DFT results

Compound & Symmetry & Case & Method & Median phonon mean free path for heat conduction [nm] & Median heat-carrier speed [km s⁻¹] & Median relaxation time τ of the heat carriers [ps] \\
\hline
Ba₂PtSe & #166 & for T = 600 K & r²SCAN+rVV10 & 10 & 1.4 & 7.1 \\
Ni6O7 & P-1 & at 600 K & r²SCAN+U & 20 & 3.7 & 4.9 \\
Mg₂TaVO₆ & #146 & for T = 300 K & r²SCAN+U & 61 & 3.8 & 12 \\
ordered W₀.₇₅Mo₀.₂₅S₂ & #187 & for T = 600 K & r²SCAN+rVV10 & 170 & 3.0 & 35 \\
Ca₂ZnBiSb & #36 & for T = 300 K & r²SCAN+rVV10 & 20 & 1.8 & 9.4 \\
BaCaCoN₂ & #12 & for T = 300 K & r²SCAN & 43 & 2.2 & 15 \\
Cs₂Zr(IO₃)₆ & #148 & for T = 300 K & r²SCAN & 14 & 1.8 & 7.6 \\
molybdenum triiodide (MoI₃) & #193 & for T = 600 K & r²SCAN+U+rVV10 & 9.1 & 1.8 & 5.4 \\
Zr₂FeNiSb₂ & #160 & for T = 300 K & r²SCAN & 45 & 3.0 & 14 \\
ordered Sr₀.₅Ca₀.₅In₂O₄ & #160 & for T = 300 K & r²SCAN & 68 & 2.5 & 22 \\
monoclinic GaTe & C2/m & at 600 K & r²SCAN+rVV10 & 31 & 1.6 & 18 \\
Gd₂VO₄(AsO₄) & #119 & for T = 300 K & r²SCAN & 46 & 3.0 & 13 \\
LaAgSe₂ & #14 & for T = 300 K & r²SCAN+rVV10 & 18 & 1.7 & 9.8 \\
BaCoOsO₆ & #149 & for T = 300 K & r²SCAN+U & 22 & 2.5 & 9.0 \\
Mn₂Al₃ & #213 & for T = 600 K & r²SCAN & 11 & 3.4 & 2.6 \\
ZrAl8C7 & R-3m & at 300 K & r²SCAN & 36 & 4.7 & 8.0 \\